rVV10 run on Ga2Sb4N3P3 [P3m1] finished: E_form = 0.3 eV atom⁻¹
PBEsol run on BaGeV2O8 [P-3m1] finished: cell volume per atom = 15 Å^3/atom
SevenNet-0 (machine-learned potential) run on LaPd₄Zn [F-43m] finished: E_form = -0.6 eV atom⁻¹
PBEsol run on Al₄CuRh [C2/m] finished: average DOS within approximately ±0.2 eV of the Fermi level = 0.291 states/eV per atom
LDA run on Au₉MnPt₂ [P4/mmm] (remark: doubtful: it includes the strain energy of another functional's geometry) finished: E_form = 0.1 eV atom⁻¹
HSE06 run on C14H14I6Sn [Cc] finished: conduction-band effective mass = 0.51 m₀
r2SCAN run on HfIn₅Rh [P4/mmm] finished: theoretical E_g = 0.0 eV
SevenNet-l3i5 (machine-learned potential) run on AsIrNd [I4₁md] finished: polycrystalline shear modulus in the Voigt-Reuss-Hill approximation = 19.94 GPa, modulus of elasticity (Hill average) = 56.60 GPa, C11 = 122.8 GPa, C12 = 104.2 GPa, C13 = 107.7 GPa, C33 = 206.3 GPa